- Zr2AlN in P63/mmc: HSE computed bandgap energy 0.00 eV
- monoclinic SbSe$_{2}$ in C2/m, No. 12: r2SCAN+rVV10 interlayer sliding barrier 2.30 meV/Å², interlayer sliding barrier (at the harder gap if there are two) 2.30 meV/Å²
- Ti5Sn4 in P63/mcm, (0001) surface: r²SCAN E$_{surf}$ 1.30 J/m²
- (310) cubic HgCd$_{3}$Se$_{4}$ surface in P$\bar{4}$3m, No. 215: r2SCAN+rVV10 (remark: perhaps lowered by a distortion) E$_{surf}$ 0.47 J/m²
- orthorhombic Mn$_{2}$Ni in Pnma, No. 62: r²SCAN energy gain of the most stable spin configuration, collinear or otherwise, over ferromagnetic alignment 59 meV per magnetic atom
- tetragonal In$_{2}$S$_{3}$, manganese substituting for indium: r2SCAN, against HSE06's band edges acceptor level above the VBM 1.51 eV
- (100) triclinic Ba$_{4}$VN$_{4}$ surface in P$\bar{1}$, No. 2: r²SCAN E$_{surf}$ 0.43 J/m²
- hexagonal Gd$_{3}$Mg$_{3}$In$_{2}$Pb in P$\bar{6}$2m, No. 189: r2SCAN+rVV10 ΔE$_{f}$ -0.47 eV atom⁻¹
- monoclinic Ga$_{2}$Ge$_{2}$O$_{7}$ in P2$_{1}$/c, No. 14: HSE ΔE$_{f}$ -1.78 eV atom⁻¹
- (11$\bar{2}$0) rhombohedral YAgS$_{2}$ surface in R3m, No. 160: r²SCAN (remark: on (11−20), next to S and Y) ΔE‡_diss(H$_{2}$*, r²SCAN) 1.23 eV, DFT-r2SCAN reaction barrier for H$_{2}$ dissociation starting from the free molecule and clean surface 1.045 eV, r²SCAN co-adsorption energy of adjacent H$_{2}$ fragments 1.02 eV, E$_{TS}$ for H$_{2}$ dissociation in r2SCAN 1.05 eV
- (131) monoclinic Sc$_{5}$Te$_{6}$ surface in C2/m, No. 12: r2SCAN+rVV10 E$_{surf}$ 0.52 J/m²
- trigonal GaAlN$_{2}$ in P3m1, No. 156: a calculation of effective masses (r2SCAN on HSE06's structure, without spin-orbit coupling) vertical energy spacing from the valence band edge to the next band below 0.00 eV
- CuTiF6 in P-1, (100) surface: r2SCAN+U+rVV10 E$_{surf}$ 0.50 J/m²
- monoclinic Na₂O₁₀Te₂U in C2/m, no. 12: HSE computed minimum direct band gap 4.04 eV
- trigonal Sc$_{2}$Mg$_{2}$C in P$\bar{3}$m1, No. 164: r²SCAN shear modulus 37 GPa, modulus of elasticity 91 GPa
- orthorhombic Pb$_{3}$ZrTi$_{2}$O$_{9}$ in Pmm2, No. 25: G0W0 from r2SCAN (with r2SCAN's spin-orbit coupling added) computed G0W0+SOC direct band gap 3.99 eV, computed minimum direct gap minus fundamental gap from G0W0 with spin-orbit coupling 0.29 eV